DFT results

## Ti3Sn [Pmmn]
r2SCAN results
average DOS within approximately ±0.4 eV of the Fermi level: 1.040 states/eV per atom

## Ba2CaPt7Al2 [C2/m], Cd substituting for Al, 1 in 6
SG4 results
average DOS within approximately ±0.4 eV of the Fermi level: 0.414 states/eV per atom

## MgZn2-type BaMg2, Ca_Ba defect, 1-in-12 replacement
r2SCAN results
average DOS within approximately ±0.4 eV of the Fermi level: 0.757 states/eV per atom

## RuRhAl4 [Cmmm]
r2SCAN results
average DOS within approximately ±0.4 eV of the Fermi level: 0.412 states/eV per atom
formation energy referenced to the I4/mmm phases of RuAl2 and RhAl2: 35.53 meV per atom

## BaMg2Au2 [I4/mmm], Au_i[0] defect, 25-atom supercell
r2SCAN-L results
average DOS within approximately ±0.4 eV of the Fermi level: 0.502 states/eV per atom

## MnAu3Cu4 [Pmma]
BEEF-vdW results
average DOS within approximately ±0.4 eV of the Fermi level: 0.382 states/eV per atom
spin polarisation of the electronic states near the Fermi level: -23.82 %
maximum local spin moment: 3.860 Bohr magnetons

## TaMo15 [Pm-3m], H_i[0] defect, 32-atom supercell
HSE06 results
average DOS within approximately ±0.4 eV of the Fermi level: 0.424 states/eV per atom

## HfNb2C3 [P-3m1]
r2SCAN+SOC results
average DOS within approximately ±0.4 eV of the Fermi level: 0.288 states/eV per atom